DFT results

r²SCAN run on triclinic BaAg₂SnTe₂SSe [P1] finished: hole eff. mass (directional harmonic avg.) = 0.473 m₀
LDA run on 2H-SrNiO₃ finished: hole eff. mass (directional harmonic avg.) = 3.224 m₀
r2SCAN+D3(BJ) run on rhombohedral Li₂TeI₆ [R3̄], 2D form, 2 ML finished: hole eff. mass (directional harmonic avg.) = 1.807 m₀
rVV10 run on trigonal MnS₂O₆F₂ [P3̄], 2D form, 2 ML (remark: doubtful) finished: hole eff. mass (directional harmonic avg.) = 4.807 m₀
BEEF-vdW run on tetragonal Cd₂GeSiP₄ [I4̄] finished: hole eff. mass (directional harmonic avg.) = 0.233 m₀
r²SCAN run on tetragonal BaSrTi₂Sn₄O₁₂ [I4mm] finished: hole eff. mass (directional harmonic avg.) = 0.917 m₀
GLLB-SC run on monoclinic ZnCdSi₂As₄ [C2] finished: hole eff. mass (directional harmonic avg.) = 0.206 m₀
optPBE-vdW run on monoclinic Ba₂Bi₂O₂Te₃ [C2/m] finished: hole eff. mass (directional harmonic avg.) = 0.345 m₀